compound	space group	system	functional	remark	result
cubic NiAs₂	-	neutral Ni-on-As antisite (NiAs), 24-atom simulation cell	GGA-PBE	-	density of states within about 0.4 eV of the Fermi level 0.408 states/eV per atom
trigonal SnSSe	P3̄m1, #164	neutral Se-on-S antisite (SeS), 24-atom supercell, elemental reference states	PBE+D3(BJ)	-	defect formation energy 0.2 eV
rhombohedral InAlO₃	R32, #155	neutral F in an interstitial position (Fᵢ), 40-atom supercell, elemental reference states	PBEsol+D3	doubtful: it includes the strain energy of another functional's geometry	defect formation energy 0.4 eV
Sn2Ge2Hf3SiO16	Pmm2	-	GGA-PBE	doubtful: it includes the strain energy of another functional's geometry	energy of mixing from SnGeSi2O8 and SnGeHf2O8 in the Imm2 structure 28.91 meV/atom
alpha-SnO	-	neutral O vacancy defect (VO), 32-atom simulation cell	LDA	-	density of states within about 0.4 eV of the Fermi level 0.078 states/eV per atom
TaNbP2	Cm	-	SCAN	doubtful: it includes the strain energy of another functional's geometry	energy of formation -1.0 eV/atom
trigonal Nb₂C	P3̄m1, #164	-	LDA	-	density of states within about 0.2 eV of the Fermi level 0.497 states/eV per atom; mean Fermi velocity 2.976 10⁵ m/s
orthorhombic GaB₂As₃(1 1 0) surface	Cmc2₁, #36	10.7 Å thick film	GGA-PBEsol	-	ionization energy 4.9 eV